With r²SCAN+rVV10, we obtain for the band of the Si-O stretch of OH bonded to Si (mixed with the bend of OH bonded to Si; motion of the slab's own bonds; the higher in wavenumber of 2 such; one mode per cell) at the reacting site before the step O-H* + O-SiH3* → (O)2SiH2* + H2 (earlier: SiH3(NiPr2) binds at O-H and loses NiPr2 as HNiPr2) on amorphous SiO₂ with a surface OH density of 4.1 nm⁻² (1.5 nm² supercell) (remark: one small patch, and a learned potential made the glass) a mean bond distance of the stretching bonds of 1.597 angstrom, a longitudinal interatomic force constant (Cartesian IFC) of the bond of 31.9 eV/Å² and a relative contribution of the named vibration to the band of 50 %.